- CaPt2Y [Amm2, #38]: HSE06 average DOS within approximately ±0.2 eV of the Fermi level 0.371 states/eV per atom, ⟨vF⟩ 5.849 10⁵ m/s
- Li3S4Sb [I-42m, #121]: PET-MAD-S 1.6 (machine-learned potential) volume per atom 21.8 Å^3/atom
- Ti3AuN [Pm-3m], +1% biaxial strain in the (001) plane: PBEsol average DOS within approximately ±0.2 eV of the Fermi level 0.955 states/eV per atom, degree of spin polarisation around EF 22.66 %, largest single-site spin moment (m_max) 0.162 μ_B, strain energy per atom 2.570 meV atom⁻¹, mean in-plane stress σ∥ (positive = tensile) 3.328 GPa
- AlTi3 [Pmmn, #59]: HSE06 calculated bandgap energy 0.00 eV [experiment: AlTi3 (P63/mmc): band gap = 0 eV (metallic, no gap)]
- IrMg3Sc4 [P4/mmm, #123]: SevenNet-l3i5 (machine-learned potential) c44 33.74 GPa, Hill-averaged Poisson ratio 0.351, polycrystalline longitudinal elastic wave velocity vl 3.966 km s⁻¹, transverse sound velocity vt of the polycrystalline aggregate 1.901 km s⁻¹, Debye temperature from elastic wave velocities 228.3 K
- Si4GeSn3 [Pmm2], -0.8% biaxial strain in the (010) plane: r2SCAN+SOC strain energy per atom 1.574 meV atom⁻¹, mean in-plane stress σ∥ (positive = tensile) -1.250 GPa
- CdCu2GeSe3Te [Cm, #8]: PBEsol volume per atom 23.9 Å^3/atom
- HgPb2Se6Sn3 [C2/m, #12]: BLYP conduction-band effective mass 0.23 mₑ
- CuHf3Ru2 [P4/mmm, #123]: HSE06 average DOS within approximately ±0.2 eV of the Fermi level 0.378 states/eV per atom
- BeSiAs2 [I-42d], on the lattice of BeSiP2: r2SCAN50 calculated minimum direct band gap 3.350 eV
- CuNiRhTi [Pmmm, #47]: MACE-MPA-0 (machine-learned potential) GH 86.16 GPa, E_VRH 224.6 GPa, Hill-averaged Poisson ratio 0.303, polycrystalline longitudinal elastic wave velocity vl 5.928 km s⁻¹, transverse sound velocity vt of the polycrystalline aggregate 3.148 km s⁻¹, Debye temperature from elastic wave velocities 445.0 K
- Mg3ZnO4 [C2/m], -0.75% biaxial strain in the (100) plane: r2SCAN calculated minimum direct band gap 4.588 eV
- AgPt3Sb4Yb4 [P-43m, #215]: LAK (remark: doubtful) average DOS within approximately ±0.4 eV of the Fermi level 0.508 states/eV per atom
- MgZn4O5 [I-4]: LDA (remark: without LO-TO splitting) highest optical phonon frequency at Γ 574 cm⁻¹
- O3P2Zr3 [Cmcm, #63]: SevenNet-l3i5 (machine-learned potential) (remark: without LO-TO splitting) highest optical phonon frequency at Γ 689 cm⁻¹
- B4PAs2Sb [Pmm2], +0.5% biaxial strain in the (100) plane: HSE06 calculated bandgap energy 1.28 eV